First-principles data

compound	space group	case	method	remark	result	lab value
As1 C1 Na1 O1	R3m, rhombohedral	-	PBE0	-	theoretical minimum direct band gap 4.582 eV	-
Ag	Fm-3m	-1.5% biaxial strain in the (001) plane	revPBE	-	(ρλ)_ab 8.757 10⁻¹⁶ Ω m²; bulk resistivity × MFP, c direction 8.636 10⁻¹⁶ Ω m²	-
C2 Si1 Zr1	P3m1, trigonal	-	DFT (PBE)	-	formation energy per atom -0.04 eV per atom	-
AsAlNSb	R3m	on the lattice of InAlNSb	vdW-DF2	doubtful	Fermi velocity averaged over the Fermi surface 4.124 10⁵ m/s	-
Nb1 Ta2	P-3m1, trigonal	-	DFT (r2SCAN)	without LO-TO splitting	highest phonon wavenumber at q = 0 (without LO–TO splitting) 166 cm^-1	-
TaW7	Im-3m	-	DFT (r2SCAN)	-	B0 305 GPa	-
C1 Ru1 Ti2	P6_3/mmc, hexagonal	-	DFT (r2SCAN)	-	formation energy per atom -0.69 eV per atom	-
macedonite (PbTiO3)	-	+2.4% biaxial strain in the (001) plane, other dimensions held	DFT (PBEsol)	-	average nearest-neighbor distance 2.002 angstrom; minimum distance from Pb to its nearest neighbors 2.492 angstrom; maximum first-shell Pb–neighbour separation r_max 2.864 angstrom	-
B1 In1 N2	I-42d, tetragonal	-	PET-OMat-S (machine-learned potential)	-	volume per atom 9.8 Å^3/atom	-
C1 N2 V1 Zr2	I4mm, tetragonal	on the lattice of Ti2VCN2	DFT (PBEsol)	-	theoretical Eg 0.00 eV	-
Cd2 S1 Te1	P3m1, trigonal	-	PET-OMAD-S (machine-learned potential)	without LO-TO splitting	highest phonon wavenumber at q = 0 (without LO–TO splitting) 257 cm^-1	-
Ba2N	R-3m	-	DFT (r2SCAN)	-	density of states within about 0.2 eV of the Fermi energy 0.515 states/eV per atom; Fermi velocity averaged over the Fermi surface 3.151 10⁵ m/s; free-carrier plasma energy averaged over all directions 2.128 eV; intraband plasma energy for polarisation parallel to the basal plane 2.576 eV; intraband plasma energy for polarisation parallel to the c axis 0.561 eV; direction-averaged resistivity scaling figure of merit (ρ0λ) 37.56 10⁻¹⁶ Ω m²	-
MgZnTe2	P3m1	-	PET-OMat-S (machine-learned potential)	-	volume per atom 32.1 Å^3/atom	-
AlB2-type ScB2	P6/mmm, hexagonal	-	DFT (PBEsol)	-	(ρλ)_ab 9.112 10⁻¹⁶ Ω m²; bulk resistivity × MFP, c direction 10.88 10⁻¹⁶ Ω m²	-
D022 TiAl3	-	at 6 GPa	DFT (PBEsol)	-	density of states within about 0.2 eV of the Fermi energy 0.414 states/eV per atom; Fermi velocity averaged over the Fermi surface 4.733 10⁵ m/s; Voigt–Reuss–Hill shear modulus 104.5 GPa; isotropic Young's modulus in the Voigt–Reuss–Hill (VRH) scheme 249.3 GPa; elastic modulus C11 233.1 GPa; elastic modulus C12 112.6 GPa	TiAl3 (D0_22, I4/mmm) at ambient pressure: Young's modulus = 215.7 GPa; TiAl3 (tI8, I4/mmm) at ambient pressure: shear modulus = 93 GPa (polycrystal, average of single-crystal constants); TiAl3 (tetragonal, I4/mmm) at ambient pressure: C11 = 217.7 GPa (single crystal), C12 = 57.7 GPa (single crystal)
B1 Mn2	I4/mcm, tetragonal	-	PET-OMAD-S (machine-learned potential)	-	elastic modulus C44 196.3 GPa; Poisson's ratio from the Hill-averaged bulk and shear moduli 0.268; longitudinal sound velocity vl (polycrystalline) 8.200 km/s; S-wave velocity of the polycrystalline material 4.620 km/s; ΘD (elastic) 749.9 K	B1 Mn2 (phase not stated): Debye temperature = 320 K (calorimetric, low-temperature specific heat)
NbTiN2	P-6m2	-	DFT (PBEsol)	-	lowest ω_opt(Γ) (< 0 if imaginary) 201.4 cm^-1; ab-plane electron-phonon resistivity at room temperature 31.63 μΩ-cm; c-axis electron-phonon resistivity at room temperature 14.29 μΩ-cm; e-ph coupling constant 0.426; 300 K electron mean free path 5.516 nm	-
BAlNP	Pmm2	-	DFT (PBEsol)	-	density of states within about 0.2 eV of the Fermi energy 0.175 states/eV per atom; Fermi velocity averaged over the Fermi surface 8.369 10⁵ m/s; free-carrier plasma energy averaged over all directions 5.690 eV; direction-averaged resistivity scaling figure of merit (ρ0λ) 14.00 10⁻¹⁶ Ω m²	-
Cu1 In2 Ni3	P-6m2, hexagonal	-	MACE-MPA-0 (machine-learned potential)	-	Voigt–Reuss–Hill shear modulus 42.89 GPa; isotropic Young's modulus in the Voigt–Reuss–Hill (VRH) scheme 111.9 GPa; elastic modulus C11 165.8 GPa; elastic modulus C12 78.44 GPa; elastic modulus C13 49.51 GPa; elastic modulus C33 173.6 GPa	-
α′-Ag3In	Pm-3m, cubic	-1% biaxial strain in the (001) plane	DFT (PBEsol)	doubtful	density of states within about 0.2 eV of the Fermi energy 0.293 states/eV per atom	-
As1 B2 Sb1	P-4m2, tetragonal	+3.6% biaxial strain in the (001) plane	PET-MAD-S 1.6 (machine-learned potential)	-	lowest ω_opt(Γ) (< 0 if imaginary) 158.4 cm^-1	-
C1 Mo1 W1	I-4m2, tetragonal	-	DFT (PBEsol)	-	ab-plane electron-phonon resistivity at room temperature 20.15 μΩ-cm; c-axis electron-phonon resistivity at room temperature 25.20 μΩ-cm; e-ph coupling constant 0.457; 300 K electron mean free path 5.883 nm; lowest ω_opt(Γ) (< 0 if imaginary) 131.9 cm^-1	-
zinc blende ZnTe	-	+1% biaxial strain in the (111) plane, other dimensions held	HSE06@PBE	-	theoretical minimum direct band gap 2.056 eV	unstrained ZnTe (F-43m): band gap = 2.3 eV (bulk)
Al1 N2 Sc1	R3m, rhombohedral	+0.8% uniaxial strain along [1-100]	BLYP	-	theoretical minimum direct band gap 3.277 eV	-